DFT results

r2SCAN+rVV10 run on ruthenium monosilicide (100) grown on germanium (111) finished: work of interfacial separation = 2.45 J/m², minimum distance across the interface d_min = 2.39 angstrom, potential step due to the interface dipole = 0.355 eV
r2SCAN+rVV10 run on thallium bromide (110) grown on gallium arsenide (110) finished: work of interfacial separation = 0.549 J/m², minimum distance across the interface d_min = 2.63 angstrom, potential step due to the interface dipole = -0.917 eV
r2SCAN+rVV10 run on lithium phosphide (0001) grown on hexagonal cadmium sulfide (0001)A finished: work of interfacial separation = 1.26 J/m², minimum distance across the interface d_min = 2.44 angstrom, potential step due to the interface dipole = -1.34 eV
r2SCAN+rVV10 run on titanium ditelluride (0001) grown on MgAl2Se4 (0001) (remark: this method failed a lab check: work of separation) finished: work of interfacial separation = 0.275 J/m²